Formula, Space group, Theory, Absorption of a small sphere in water (400 to 700 nm) [μm²/μm³], Absorption of a small sphere in water (700 to 1350 nm) [μm²/μm³]
orthorhombic Nb5W, Cmmm, r2SCAN, 12, 4.6
monoclinic LaMg9Ag3, C2/m, r2SCAN, 17, 3.7
hexagonal LuAuSi, P-6m2, r2SCAN, 13, 2.7
L12 Fe3Pt, -, r2SCAN, 15, 4.9
PdCd2In, P63/mmc, r2SCAN, 13, 4.7
cubic Ti3AlO, Pm-3m, r2SCAN, 13, 5.4
trigonal CaYGa2Al2, P-3m1, r2SCAN, 15, 7.5
Pt2SnBi3, Pm, r²SCAN+rVV10, 11, 4.0